Calculated properties

| Compound | System | Theory | Remark | Result |
|---|---|---|---|---|
| bare molybdenum(110) | reaction Ru(EtCp)(dmpd) → Ru(dmpd)* + EtCp* (Ru(EtCp)(dmpd) = (2,4-dimethylpentadienyl)(ethylcyclopentadienyl)ruthenium), 1.12 nm² cell | rev-vdW-DF2//r2SCAN+rVV10 | not checked against measurements | reaction energy before product desorption, relative to the separated reactants -3.90 eV |
| SiFCH3(a) → SiCH3(a) + F(a) on the Ru(0001) facet | - | optB88-vdW//rev-vdW-DF2 | not checked against measurements | ΔE_r (each adsorbed species calculated separately) 0.52 eV |